Calculated properties

crystal	space group	case	functional	remark	result
ruthenium dioxide	P42/mnm, No. 136	S bound to the O vacancy	r2SCAN+rVV10 on rescaled r2SCAN geometries	not checked against measurements; run without spin, though r2SCAN would give the crystal moments	log10 of the vacancies per host atom needed to trap half of the S (100 °C) -62.9; log10 of the vacancies per host atom needed to trap half of the S (400 °C) -35.0; log10 of the vacancies per host atom needed to trap half of the S (800 °C) -22.1
alpha-gallium nitride	-	substitutional Ir on the Ga site, charge 0, spin 1, about Cs symmetry, nucleus: Ir with 4 N at 2.02 to 2.13 Å, part of the defect and with the most spin	r2SCAN on HSE06 geometries	transition-metal guests' couplings missed their lab check; the orbital term is left out, and may be large; the isotropic part lacks core polarization; in a test radical the isotropic part was over 25% off the all-electron value	axial ¹⁹³Ir hyperfine coupling b (A∥ = a + 2b) -14.7 MHz
cubic gallium arsenide	-	Be interstitial migration, path: the lowest for long-range travel, charge +2	HSE06	-	migration barrier 0.75 eV
amorphous GaZnO_x (Ga/Zn = 1/5)	-	O atom (neighbours Ga at 1.85 Å (which has 4 O), Zn at 1.94 Å (4 O), Zn at 1.99 Å (4 O); 2.36 Å from the defect) at an O vacancy (charge +2; the missing O was bonded to 1 Ga and 2 Zn; nearest metals Zn at 2.0 Å, Zn at 2.7 Å, Ga at 2.7 Å, Zn at 2.8 Å and Zn at 3.0 Å)	LAK with a full core hole on r2SCAN geometries	such values missed their lab check; a learned potential made the glass; includes a lasting rearrangement of the glass	shift of the onset of the O K-edge absorption (relative to the same atom without the defect) -0.17 eV; shift of the centroid of the O K-edge absorption (relative to the same atom without the defect) 0.14 eV
glassy In2O3	-	H atom (neighbours In at 1.85 Å (which has 5 O), In at 2.02 Å (5 O); nearest O at 2.54 and 2.71 Å) at an O vacancy holding one H (charge -1; as H on metal; the missing O was bonded to 4 In; nearest metals In at 1.9 Å, In at 2.2 Å, In at 2.4 Å, In at 2.4 Å and In at 3.4 Å)	r2SCAN	such values missed their lab check, which had only other elements; a learned potential made the glass; it may ionize in a larger cell; metals trap two of the electrons, and in HSE06 such forms are almost never as stable as charge +1; includes a lasting rearrangement of the glass; the sign means little, as η is near 1	quadrupole coupling C_Q of ²H 0.035 MHz; field-gradient asymmetry η 0.97
Y2O3 with an amorphous structure	-	reaction Y-O + H2 → Y-H + H-O of one molecule with one Y-O bond, at one 2.28 Å bond picked for a low product, with the attacked Y bonded to 6 O, and the leaving O to 4 Y at angles of 89°, 100° and 134° to the bond, at the transition state	r2SCAN+rVV10	a learned potential made the glass; other bonds change too; the attacked bond doesn't fully break	Bader charge of the attacked Y 2.16 e; Bader charge of the leaving O -1.38 e; Bader charge of the molecule's attacking H -0.46 e; Bader charge of the transferred H 0.32 e
an O vacancy in amorphous Sn-Zn oxide (Sn:Zn = 1:1)	-	mean over 3 sites with 2 Sn + 2 Zn around the O site	HSE06	a learned potential made the glass; not checked against measurements; the RPA puts such levels lower in energy; some of its traps are shallow in r2SCAN, and may ionise in a larger cell	transition level below conduction band (+2/0) -0.26 eV; transition level below conduction band (+2/0, after any downhill hop at each charge) -0.34 eV; transition level below conduction band (+2/0, with both charges kept at one site) 0.06 eV
θ-alumina	-	vacant Al site neighboring substitutional Hf on the Al site, charge +1, spin 3/2, on the Al site with 4 O at a mean 1.77 Å and the Al site with 4 O at a mean 1.77 Å, about Cs symmetry, nucleus: O with 3 Al at 1.76 to 1.89 Å, 2.46 Å from the atom with the most spin, mean of 2 alike	DD-PBE0 on HSE06 geometries	the ground state is unsure	isotropic ¹⁷O hyperfine coupling a -9.56 MHz; axial ¹⁷O hyperfine coupling b (A∥ = a + 2b) -5.25 MHz; quadrupole coupling eQVzz/h of ¹⁷O 2.15 MHz; net spin on the atom (in its Voronoi cell) 0.085 electrons
hydroxylated monoclinic ZrO2(-111), with 2.3 terminal OH, 2.3 bridging OH and 2.3 H2O per nm²	-	etch step *Zr + *OH + HF(g) + HF(g) → *Zr-F + HF(g) + H2O(g) (HF turning OH into H2O, with a second HF as the proton's relay), 1.33 nm² cell	r2SCAN+rVV10	the saddle covers only a later part of the step	Zr-F distance at the transition state (a bond that the reaction forms) 2.64 Å; F-H distance at the transition state (a bond that the reaction forms) 1.02 Å; O-H distance at the transition state (a bond that the reaction forms) 0.98 Å; F-H distance at the transition state (a bond that the reaction breaks, shorter of two) 1.33 Å; F-H distance at the transition state (a bond that the reaction breaks, longer of two) 1.81 Å; O-Zr distance at the transition state (a bond that the reaction breaks) 2.45 Å
elementary step Si2H6* + Br* ⟶ SiH3SiH2* + HBr* on Br-precovered Mo(321) at 6.3 Br per nm²	-	1.11 nm² cell	RPBE//rev-vdW-DF2	not checked against measurements; an adsorbed state may be short-lived; it may split as it lands; the layer rearranges into a higher form than its reference, and a lower one may exist	reaction energy (each species adsorbed separately) 0.57 eV
H-covered InP(001)-2×2	-	neutral Se atom on P's site, one H on each dimer, 1.39 nm² cell	RPBE//r2SCAN+rVV10	r2SCAN+rVV10 missed its lab check	segregation energy from the ninth atomic layer to the third atomic layer (negative if favourable) -0.21 eV; segregation energy from the ninth atomic layer to the fifth atomic layer (negative if favourable) -0.14 eV; segregation energy from the ninth atomic layer to the seventh atomic layer (negative if favourable) -0.08 eV
the fifth intermediate in the aqueous cleavage of the Si-O bond of Si(NH2)3-OSiH3 (a cluster model of silicon oxynitride) by H2PO4⁻	-	3 further explicit waters, etchant at 1 mol/L, associative path; at this point: adduct	B3LYP-D4/C-PCM	-	Si-O distance (bond to the leaving group) 1.751 Å
amorphous mixed oxide of indium, gallium and zinc in the atomic proportions 2:1:1	-	O atom (bonded to 2 In and 1 Zn at 1.96 to 2.10 Å), defect-free, quenched sample 8	r2SCAN	such values missed their lab check; a learned potential made the glass	quadrupole coupling C_Q of ¹⁷O 5.78 MHz; field-gradient asymmetry η 0.39
C	Fd-3m	Sn on C's site next to interstitial C, in its lowest form at each charge	DD-r2SCAN	depends on the cell's size; the spin is unsure	lowest principal value of the elastic dipole (positive if it expands the crystal) (charge 0) 57.8 eV; middle principal value of the elastic dipole (positive if it expands the crystal) (charge 0) 66.0 eV; highest principal value of the elastic dipole (positive if it expands the crystal) (charge 0) 113.7 eV
VC	Fm-3m	F trapped at a vacancy of V, F next to 5 V and 10 C, host C displaced off the lattice sites	r2SCAN	run without spin, though r2SCAN would give the crystal moments	Bader charge of F -0.83 e; Bader volume of F 9.4 Å³
pristine AlN(10-10)	-	Si atom (in C2H8NSi; bonded to 2 H and N, and to N of the surface) of reacted SiH3(NMe2) (split into C2H8NSi (on Al and N) and H (on Al)), coverage 1.08 per nm²	PBEsol ΔSCF on r2SCAN+rVV10 geometries	not checked against measurements; other products may be lower	core-level Si 2p3/2 binding-energy shift (relative to Si bonded to 3 H and N in gaseous SiH3(NMe2)) -0.38 eV
Ru(tmm)(CO)3 adsorbed on Al-terminated RuAl(100) precovered with 1.9 tmm per nm²	-	1.61 nm² cell, tmm: trimethylenemethane	RPBE//rev-vdW-DF2	the same calculation in rev-vdW-DF2 missed its lab check on clean surfaces; it binds differently on the clean surface	change in adsorption energy from the clean surface (positive if weaker) 0.87 eV
interstitial H near the HfO2/Si(001) interface	-	7.9 Å into the Si from interface 2, the lower (001) face of Si against HfO2, bonded to 2 Si at charge +1, bonded to 1 Si at charge -1	HISS	one site in one model; its depth differs with its charge; the same calculation in HSE06 missed its lab check	transition level above valence band of Si (+1/-1) 1.09 eV
the reaction SiH3N(CH3)2* → N(CH3)2* + SiH3* on Si-terminated MnP-type RhSi(011) (axes b < a < c) precovered with 3.8 N(CH3)2 per nm²	-	1.58 nm² cell	optB88-vdW//rev-vdW-DF2	the same calculation in rev-vdW-DF2 missed its lab check on clean surfaces' barriers; the layer rearranges into a higher form than its reference, and a lower one may exist; only an estimate, as no saddle converged; it binds differently on the clean surface	energy of the transition state less that on the clean surface, both relative to the gas 0.92 eV
hydroxylated wurtzite ZnO(0001) (5.6 bridging OH/nm²)	-	band of the O-H stretch of weakly hydrogen-bonded OH bonded to three Zn (one mode per cell) at the reacting site after the step O-H* + MoO2Cl2 → O-MoO2Cl* + HCl, 1.1 nm² cell	r2SCAN+rVV10	such values missed their lab check in r2SCAN+rVV10; the slab has an unscreened polarization field; the product may have lower forms; rough for a hydrogen-bonded group	anharmonic wavenumber (Morse estimate) 3595 cm-1
CO2 adsorbed on low-cristobalite SiO2(101) with a surface F density of 4.9 nm⁻²	-	coverage 0.61 per nm², intact	r2SCAN+rVV10	-	shortest nonbonded distance from adsorbate C to surface O 3.01 Å; largest change in C-O bond length on adsorption 0.003 Å
amorphous In-Ga-Zn oxide (In:Ga:Zn = 3:2:1)	-	O atom (bonded to 1 In and 3 Ga; 2.42 Å from the defect) at interstitial H (charge -1; as H on metal; nearest metals In at 1.8 Å, Ga at 2.0 Å, Zn at 2.0 Å, Ga at 2.8 Å and Ga at 3.1 Å)	r2SCAN	not checked against measurements; a learned potential made the glass; usually not the lowest form at this charge; without the cell's charged background, about 0.2 eV higher per unit of positive charge; with the core hole its sign may differ	initial-state O 1s binding-energy shift (relative to its element's mean in the defect-free film) 0.29 eV; initial-state O 1s binding-energy shift (relative to the same atom without the defect) -0.29 eV
BaF2(111)	-	reaction Ba* + 2 F* + 2 Al(CH3)3(g) → Ba vacancy + Ba(CH3)2(g) + 2 AlF(CH3)2(g) at a top Ba atom (originally bonded to 7 F), 1.48 nm² cell	ωB97M-V//r2SCAN+rVV10	r2SCAN+rVV10 missed its lab check on which materials etch	overall reaction energy per atom removed 7.71 eV
amorphous InGaO_x (In/Ga = 2/1)	-	O atom (bonded to 2 In and 1 Ga; 3.90 Å from the defect) at an O vacancy (charge +2; the missing O was bonded to 4 In; nearest metals In at 2.2 Å, In at 2.4 Å, In at 2.6 Å, In at 2.7 Å and In at 3.5 Å)	r2SCAN	such values missed their lab check; a learned potential made the glass; the sign means little, as η is near 1	quadrupole coupling C_Q of ¹⁷O 4.01 MHz; field-gradient asymmetry η 0.93